First-principles data

Compound & Symmetry & System & Functional & Remark & Result & expt. \\
\hline
LuTlS2 & No. 166 & - & r2SCAN meta-GGA & without LO-TO splitting & highest zone-center phonon frequency 284 cm⁻¹ & - \\
Ti2Sn & I4/mmm & +3.6% shear strain between [001] and [100] & HSE06 hybrid DFT & without LO-TO splitting & highest zone-center phonon frequency 286 cm⁻¹ & - \\
SnPS3 & No. 148 & ε_[11-20] = -3%, uniaxial & r2SCAN+rVV10 & doubtful: the cells may differ in a second way, such as a distortion that only some of them made, so their differences needn't come from the stated change & lattice constant c 19.30 Å; density 3.359 g/cm³; mean distance to the nearest neighbour 2.171 Å; shortest distance from P to its first shell of neighbours 1.991 Å; longest distance from P to its first shell of neighbours 2.220 Å; mean transverse strain 2.291 % & unstrained SnPS3 (monoclinic, second modification): density = 3.56 g/cm³ \\
pyrochlore Lu2Ti2O7 & - & ε_[001] = -1%, uniaxial & DFT (PBEsol) & - & lowest optical phonon at the zone centre (negative if imaginary) -25.64 cm⁻¹; mean electronic relative permittivity 6.094; long-wavelength refractive index (mean over directions) 2.469; birefringence (extraordinary less ordinary index) -0.011 & - \\
Ti4PdAu & No. 65 & - & HSE06 hybrid DFT & without LO-TO splitting & highest zone-center phonon frequency 327 cm⁻¹ & - \\
Ca3Sn2GeTe6 & P1 & - & OFR2 & doubtful: it includes the strain energy of another functional's geometry & formation energy -0.97 eV per atom & - \\
Ag2AuGaF6 & No. 12 & - & DFT (PBEsol) & - & volume 13.9 Å³ per atom & - \\
SrSn2Br5Cl & Cm & - & DFT (PBEsol) & - & volume 32.6 Å³ per atom & - \\
MnCr3Al2B4 & No. 8 & - & DFT (PBEsol) & - & volume 9.1 Å³ per atom & - \\
RbAgTe & No. 194 & - & GAM & - & mean electron effective mass 0.07 electron masses & - \\
CsKH2 & No. 160 & - & optB88-vdW & - & elastic Debye temperature 195.9 K & - \\
TaVGe & Fmmm & - & PET-MAD-S 1.6 (machine-learned potential) & - & bulk modulus 173 GPa & - \\